We ran r2SCAN on a Ga atom (bonded to 4 O at 1.81 to 1.92 Å) in a-InGaZnO<sub>4</sub> cooled at a rate of 3 × 10¹² K/s (non-defective cell, melt-quench realization 1) (remark: such values missed their lab check; a learned potential made the glass; the sign means little, as η is near 1) and found that its C_Q(⁷¹Ga) is 13.9 MHz and its asymmetry parameter η of the electric field gradient tensor is 0.91.
When the reaction O-Hf(NEtMe)3* + H2O → O-Hf(NEtMe)2(OH)* + HNEtMe (co-reactant's ligand exchange; following O-H* + Hf(NEtMe)4 → O-Hf(NEtMe)3* + HNEtMe; the grafted Hf is bonded to one O and two OH of the surface) on hydroxylated α-Al2O3(0001), with 15.3 bridging OH per nm² (1.37 nm² cell) is calculated with transition-state theory on r2SCAN+rVV10 (remark: this method missed its lab check on barriers), the log10(rate/s⁻¹) per free site from the gas at 1 Torr, 100 °C is 0.6, the log10(rate/s⁻¹) per free site from the gas at 1 Torr, 200 °C is 1.0, the log10(rate/s⁻¹) per free site from the gas at 1 Torr, 300 °C is 1.3, the log10(rate/s⁻¹) per free site from the gas at 1 Torr, 400 °C is 1.6, the log10[k(100 °C)/s⁻¹], starting from the adsorbed state is 2.7 and the log10[k(200 °C)/s⁻¹], starting from the adsorbed state is 4.9.
When the gas-phase reaction TaMe5 → TaMe4 + Me is calculated with r2SCAN-D4//PBE0-D3(BJ), the BDE at 298 K is 222.2 kJ/mol.
We ran harmonic transition-state theory on rev-vdW-DF2 on the dissociation of adsorbed Co(CH<sub>2</sub>CHCH<sub>2</sub>)(CO)<sub>2</sub> into adsorbed Co(CH<sub>2</sub>CHCH<sub>2</sub>)(CO) and CO on the Si-terminated CoSi<sub>2</sub>(111) surface (remark: this method missed its lab check on barriers; no saddle, as the path falls straight to the products) and found that its log10 k<sub>fwd</sub> (s⁻¹) at 200 °C is 10.9, its log10 k<sub>fwd</sub> (s⁻¹) at 300 °C is 11.3, its log10 k<sub>fwd</sub> (s⁻¹) at 400 °C is 11.6 and its log10 of the reverse rate coefficient in s⁻¹ per surface site at 300 °C, for unit coverages of the reacting species is 1.0.
When the reaction W((CH3)3CN)2(N(CH3)2)2* → W((CH3)3CN)2(N(CH3)2)* + N(CH3)2* on W(110) is calculated with harmonic transition-state theory on optB88-vdW//rev-vdW-DF2 (remark: the same calculation in rev-vdW-DF2 missed its lab check on barriers), the log10 k<sub>fwd</sub> (s⁻¹) at 200 °C is 11.9, the log10 k<sub>fwd</sub> (s⁻¹) at 300 °C is 12.2, the log10 k<sub>fwd</sub> (s⁻¹) at 400 °C is 12.5, the log10 of the reverse rate coefficient in s⁻¹ per surface site at 300 °C, for unit coverages of the reacting species is 3.3 and the reactive sticking coefficient at 300 °C (log10) is 0.0.
We ran rev-vdW-DF2 on Ni_3 on single-layer MoS<sub>2</sub> (most stable structure located, not reacted with the substrate) (remark: the same calculation in r2SCAN+rVV10 missed its lab check; the program warned about an electronic state) and found that its binding energy per atom relative to free atoms (positive = bound) is 3.51 eV.
When initially bare rutile TiO2(110), after adsorbing 7.8 HF per nm² (1.15 nm² cell) is calculated with r2SCAN+rVV10 (remark: a rebuilt layer, which a real surface needn't reach; sensitive to the slab's thickness), the N<sub>broken</sub> (back bonds, per cell) is 6.
When the Ir/Ir via interface, fcc (111) on both sides, with 6.9 O atoms/nm² at the interface (stack order bottom → top, close-packed atomic rows parallel, both electrodes aligned) is calculated with r2SCAN (remark: this method missed its lab check; an idealized interface), the smallest work of separation among the possible fracture planes is 2.76 J m-2.
We ran rev-vdW-DF2 on solid Ir2(C14H18)(CO)4 (C14H18 has SMILES CC1=C(C)C2=C(C)C(C)=C(C)C2=C1C) (molecular solid, P21/c, 4 f.u. per primitive cell) and found that its calculated density is 2.516 g/cc and its unit-cell length along the unique axis is 10.808 Å.
We ran PBEsol on HSE06 geometries on the model's only O atom bonded to two Al in the amorphous Al2O3 in a stack of a-Al<sub>2</sub>O<sub>3</sub>/β-Ga<sub>2</sub>O<sub>3</sub>(-201) (remark: atoms' shifts narrowly missed their lab check; one small model of the interface; the glass has partly ordered; includes this model's interface dipole) and found that its initial-state O 1s binding-energy shift (relative to the mean line inside the β-Ga2O3) is -0.72 eV.
We ran HSE06-D3(BJ) on the band of the rock of NH2 bonded to Si (4 modes per cell) at the reacting site after the step N-H* + HfCl4 → N-HfCl3* + HCl on (101) facet of SiO<sub>2</sub> (α-cristobalite) terminated by NH<sub>2</sub> at an areal density of 4.9 nm⁻² (cell area 1.6 nm²) (remark: not checked against measurements; one of several forms of this termination; the product may have lower forms; less sure, as it couples to atoms that were held) and found that its infrared band strength per cell for out-of-plane polarisation is 7.4 km/mol.
We ran r2SCAN with HSE06 band edges on the B<sub>O</sub> defect in cubic scandium oxide (growth conditions chosen to minimise the dopant's formation energy, chemical potentials of -1.35 eV (B) and -6.43 eV (O) referenced to the elements) (remark: an unsure finite-size correction; not checked against measurements) and found that its formation energy in the +5 charge state with the Fermi level at the valence band maximum is -13.08 eV and its formation energy in the +4 charge state with the Fermi level at the valence band maximum is -10.27 eV.
We ran harmonic transition-state theory on RPBE//rev-vdW-DF2 on the reaction SiF4* → SiF3* + F* on Mo(321) (remark: the saddle is mainly another motion than the bond's breaking) and found that its log10 of the reverse rate coefficient in s⁻¹ per surface site at 300 °C, for unit coverages of the reacting species is -1.6 and its reactive sticking coefficient at 300 °C (log10) is -6.5.
We ran rev-vdW-DF2//r2SCAN+rVV10 on the etch reaction SrF2(s) + pyridine(g) → SrF2(py)(g) (py = pyridine) of solid SrF<sub>2</sub> in Fm-3m (remark: only r2SCAN+rVV10 has a lab check's verdict) and found that its overall ΔE per removed atom is 3.29 eV.
We ran r2SCAN+rVV10 on the reaction Si-O + H2 → Si-H + H-O of one molecule with one Si-O bond in amorphous carbon-doped silicon oxide (SiCOH) with a methyl/Si molar ratio of two thirds (represented by Si<sub>27</sub>C<sub>18</sub>O<sub>45</sub>H<sub>54</sub>) (scission of one 1.63 Å bond chosen for its low-lying transition state, with 3 O and 1 C around the attacked silicon and 2 Si subtending 134° at the leaving oxygen) (remark: the glass is a bond-switching model) and found that its zero-point correction ΔE<sub>ZPE</sub> for the intact molecule adjacent to the bond before reaction (vs. isolated molecule and pristine glass) is 0.06 eV, its zero-point correction to E<sub>TS</sub>, with the free gas and the empty glass as reference is 0.12 eV and its reaction-energy zero-point correction ΔZPE (free gas and pristine glass as reference) is 0.24 eV.
When gaseous YMe2(OH) (name: hydroxodimethylyttrium) is calculated with ωB97M-V//ωB97X-D3(BJ), the contribution of yttrium 5s atomic orbitals to the molecular orbital holding the excess electron in the relaxed anion is 39 %, the contribution of yttrium 4d atomic orbitals to the molecular orbital holding the excess electron in the relaxed anion is 18 %, the contribution from outside the free atoms' occupied shells to the extra electron's orbital in the optimised anion is 36 % and the RMS radius of the excess-electron orbital in the relaxed anion is 2.9 Å.
We ran B3LYP-D4/C-PCM on the first transition state in the aqueous cleavage of the Ge-Ge bond of GeH(GeH3)(OH)-GeH3 (a cluster model of germanium) by OH⁻ (3 further explicit waters, etchant at 1 mol/L, associative path; at this point: Ge-O forms and H transfer) and found that its distance between the central Ge and the leaving Ge is 2.436 Å, its imaginary frequency magnitude is 872 cm^-1, its forming Ge–O bond distance is 2.474 Å and its ∠(forming bond, bond to LG) is 83 deg.
When the reaction NH3(g) → NH2* + H* (dissociative adsorption) at the two atoms of one dimer (bare Ge and bare Ge) on adsorbate-free Si(001)-(2×1) (2.36 nm² surface cell) is calculated with r2SCAN+rVV10 (remark: not checked against measurements), the energy of reaction, from isolated reactants to product is -1.09 eV.
When the reaction Mo(C6H6)2 → C12H11Mo* + H* (by C-H scission, on the surface's metal atoms) at a full inhibitor layer of butanethiol (bound by BuSH → C4H9S* + ½ H2; 5.6 per nm²) on bare TiN(100) (1.78 nm² cell) is calculated with optB88-vdW//r2SCAN+rVV10 (remark: not checked against measurements; a structure isn't fully relaxed; from a constrained structure, not a true saddle; the inhibitors move aside, over an unknown barrier; the reference layer relaxed to a lower form), the saddle-point energy relative to the isolated reactants is 6.66 eV and the change in transition-state energy due to the inhibitor (inhibited − uninhibited, most favorable site on each) is 6.35 eV.
We ran transition-state theory with Eckart tunneling on r2SCAN-D4//ωB97X-D3(BJ) on the gas-phase oxidative addition IrCl(CO)2 + NH3 → IrH(NH2)Cl(CO)2 (remark: the same calculation in ωB97M-V missed its lab check on rates; may be far slower at low pressure; the pair may be trapped as a complex) and found that its log₁₀ of the second-order rate constant (cm³ molecule⁻¹ s⁻¹) in the infinite-pressure limit at 100 °C is -14.3, its log₁₀ of the second-order rate constant (cm³ molecule⁻¹ s⁻¹) in the infinite-pressure limit at 200 °C is -14.2, its log₁₀ of the second-order rate constant (cm³ molecule⁻¹ s⁻¹) in the infinite-pressure limit at 300 °C is -14.1 and its log₁₀ of the second-order rate constant (cm³ molecule⁻¹ s⁻¹) in the infinite-pressure limit at 400 °C is -13.9.
We ran r2SCAN with semicore states on an O atom (bonded to 3 Ga at 1.84 to 1.94 Å) (the higher in coupling of 2 such) in am-Ga<sub>2</sub>O<sub>3</sub> (non-defective cell, melt-quench realization 4) (remark: such values missed their lab check; a learned potential made the glass) and found that its ¹⁷O quadrupole coupling constant (C_Q) is 5.72 MHz.
When the gas-phase dissociative electron attachment e⁻ + TiCl3(OtBu) → TiCl3⁻ + OtBu is calculated with r2SCAN-D4//ωB97X-D3(BJ) (remark: not checked against measurements), the minimum energy thermochemically required for the reaction at 0 K is 2.53 eV.
We ran r2SCAN+rVV10//rev-vdW-DF2 on the elementary step Al(C₂H₅)₃* + RuCl₄* → Al(C₂H₅)₃Cl* + RuCl₃* on Al-terminated RuAl(100) (remark: this method puts whole depositions too far uphill; a pose with a barely broken bond is lower; a bond is so stretched that an adsorbate may be little more than its pieces) and found that its ΔE<sub>r</sub> (each adsorbed species calculated separately) is 0.42 eV.
We ran RPBE on rescaled r2SCAN geometries on the P<sub>i</sub> defect in scandium trialuminide in No. 221 (p(P2) = 1 bar, compound formation neglected) (remark: not checked against measurements) and found that its log₁₀ solubility of P (P/host atomic ratio) at 100 °C is -20.4, its log₁₀ solubility of P (P/host atomic ratio) at 400 °C is -13.2 and its log₁₀ solubility of P (P/host atomic ratio) at 800 °C is -9.9.
When a free-standing (001) film of 2 cation layers cut from polar orthorhombic (Pca21) HfO2 (polar axis c, with 1 × (OH⁻ added on the positive face and H⁺ added on the negative face) per 26 Å² cell) is calculated with r2SCAN on r2SCAN+rVV10 geometries (remark: not checked against measurements; sensitive to the arrangement of H), the vacuum level offset ΔE<sub>vac</sub> (positive polar face minus negative polar face) is 0.31 eV.
We ran rev-vdW-DF2 on the reaction CHCHC* → CHC* + CH* on Ru/Si-terminated CsCl-type RuSi(110) and found that its d(C–C) at the saddle point for the bond being cleaved is 2.09 Å, its rigid-slab imaginary frequency at the first-order saddle point, given as a positive number is 441 cm^-1, its q<sub>Bader</sub>(ads) at the TS is -1.98 e and its ZPE correction to E<sub>a</sub>,fwd is -0.12 eV.
We ran LAK + Landauer transport on Sn at the (10-11)[1-210] symmetric tilt grain boundary in hcp Ru (Ru-site substitution, solute areal density 2.53 nm⁻²) (remark: the same calculation in r2SCAN missed its lab check on pure metals' clean boundaries; may not be converged) and found that its segregation-induced change in GB specific resistance is 0.32 fΩ m², its specific resistance (resistance × area) is 0.608 fΩ m², its ⟨R⟩, average electron reflection probability is 49.8 % and its Landauer conductance divided by cross-sectional area is 0.8182 ×10¹⁵ S/m².
We ran r2SCAN+rVV10//rev-vdW-DF2 on Hhfac adsorbed on Rh(211) (Hhfac: hexafluoroacetylacetone (enol)) (remark: the same calculation in rev-vdW-DF2 missed its lab check on binding energies; the slab's lower magnetic state isn't used) and found that its adsorption Gibbs free energy ΔG<sub>ads</sub>(T, p) at T = 200 °C and p = 10 Pa, harmonic approximation is -1.31 eV, its adsorption Gibbs free energy ΔG<sub>ads</sub>(T, p) at T = 300 °C and p = 10 Pa, harmonic approximation is -1.01 eV and its adsorption Gibbs free energy ΔG<sub>ads</sub>(T, p) at T = 400 °C and p = 10 Pa, harmonic approximation is -0.71 eV.
When polar orthorhombic Hf<sub>0.5</sub>Zr<sub>0.5</sub>O<sub>2</sub> (space group 29) with cation-site Ca at 3.12% and compensating O vacancies on 1.56% of the O sublattice ((111) epitaxial film, -3% biaxial strain, alloy modeled by one Zr<sub>16</sub>Hf<sub>15</sub>CaO<sub>63</sub> SQS, polarization reversal of 32 formula units along the lowest path found without constraints) is calculated with LDA (remark: not checked against measurements), the polarisation switching barrier is 23.3 meV per formula unit.
When the band of the symmetric Hf-N stretch of N bonded to two C and Hf (mixed with the rock of CH3 bonded to N; one mode per cell) at the reacting site after the step Ge-H* + Hf(NMe2)4 → Ge-Hf(NMe2)3* + HNMe2 on H-terminated Ge(100)-(2×1) (one H per dimer atom) (cell area 1.3 nm²) is calculated with rev-vdW-DF2 (remark: the product may have lower forms), the vibrational frequency in the harmonic approximation is 526 cm^-1.
When the dissociation of adsorbed SiHCl<sub>3</sub> into adsorbed SiCl<sub>3</sub> and H on Ni(111) is calculated with optB88-vdW//rev-vdW-DF2 (remark: not checked against measurements), the ΔE<sub>r</sub> (each adsorbed species calculated separately) is -1.29 eV.
We ran ωB97M-V//PBE0-D3(BJ) on the gas-phase reaction GaF2(OH) → GaF2 + OH (remark: not checked against measurements) and found that its BDE at 298 K is 409.0 kJ/mol, its Gibbs free energy change of the reaction at 298 K and 1 bar is 365 kJ/mol, its Gibbs free energy change of the reaction at 500 K and 1 bar is 334 kJ/mol and its Gibbs free energy change of the reaction at 700 K and 1 bar is 304 kJ/mol.